DFT results

Q: What does hybrid DFT (HSE06) give for cation-deficient wurtzite AlN with 6.25% of cation sites vacant to compensate Ge on 18.8% of cation sites (stress-free, one quasi-random Al36Ge9N48 cell) (remark: not checked against measurements)?
A: The unit-cell parameter a is 3.116 angstrom and the c-axis lattice constant is 4.998 angstrom.

Task: estimate the transition-state theory on ωB97M-V//r2SCAN+rVV10 result for the reaction Mo(cht)(CO)3 → Mo(cht)(CO)2* + CO (Mo(cht)(CO)3 = tricarbonyl(cycloheptatriene)molybdenum) at a full inhibitor layer of acetic acid (bound by AcOH + OH* → C2H3O2* + H2O; 5.4 per nm²) on amorphous Al2O3 with 7.2 OH per nm² (1.11 nm² cell, gas at 10 Pa) (remark: not checked against measurements; a surface atom is drawn up, over an unknown barrier; from a constrained structure, not a true saddle; one patch of a glass that a learned potential made; the final products' energy is unknown; the reference layer relaxed to a lower form; the slab has a lower form; with estimated vibrations).
Answer: log10 of the net rate per site in s⁻¹ at 150 °C, for this reaction in the absence of competing ones -34.7, log10 of the net rate per site in s⁻¹ at 250 °C, for this reaction in the absence of competing ones -28.5 and log10 of the net rate per site in s⁻¹ at 350 °C, for this reaction in the absence of competing ones -24.3

Q: What does LAK on r2SCAN geometries give for an O atom (bonded to 3 In at 2.08 to 2.26 Å) in amorphous InGaZnO4 of low density (5.24 g/cm³) (defect-free, quenched sample 5) (remark: such values missed their lab check; a learned potential made the glass)?
A: The electric quadrupole coupling constant C_Q of the O-17 nucleus is -1.92 MHz.

Q: What does PBEsol on rescaled r2SCAN geometries give for a free-standing 0.64 nm thick (100) film of TiN (Fm-3m) (3 atomic layers, with 5.6 Cl atoms/nm² adsorbed in an ordered layer on the top face, 300 K, current along [011]) (remark: not checked against measurements)?
A: The Sharvin conductance per unit width with E$_{F}$ shifted by -0.2 eV is 7.18 G₀/nm, the Sharvin conductance per unit width with E$_{F}$ shifted by -0.1 eV is 7.23 G₀/nm, the Sharvin conductance per unit width with E$_{F}$ shifted by +0.1 eV is 7.60 G₀/nm and the Sharvin conductance per unit width with E$_{F}$ shifted by +0.2 eV is 8.49 G₀/nm.

Q: What does DFT (r2SCAN) give for $\mathrm{Mg_{Si}}$-$\mathrm{H_{i}}$ in alpha-quartz SiO$_{2}$ (net spin 1 μB at charge -2 and 0 μB at charge -3) (remark: one charge is never the lowest (negative U); the pair isn't bound at some charges; an unsure charge correction; such energies were too low in their lab check)?
A: The Franck-Condon photoionization energy for electron release from charge -3 is 3.85 eV and the vertical emission energy for recombination of a valence band hole with the defect in charge state -3 is 2.75 eV.

Q: What does DFT (r2SCAN) give for an K atom inserted into amorphous AlN (charge +1, mean over cells) (remark: not checked against measurements; a learned potential made the glass; a lower path may be missing)?
A: The ΔE‡ for 10 Å migration from the lowest-energy site is 4.52 eV.

Task: estimate the CCSD(T)//ωB97X-D3(BJ) result for gas-phase PdH homolysis to Pd and H (remark: not checked against measurements).
Answer: ΔE$_{diss}$(0 K) 2.34 eV

Task: estimate the rev-vdW-DF2 result for outward hopping of atomic nitrogen at Si-terminated tetragonal MoSi$_{2}$(112) (1.2 N atoms/nm², from its most stable site up to 2.15 Å deep to that on the surface) (remark: not checked against measurements).
Answer: overall energy barrier without zero-point correction 0.44 eV, ΔZPE‡ -0.03 eV and attempt frequency ν$_{0}$ (T = 300 °C) 9.2e+12 s⁻¹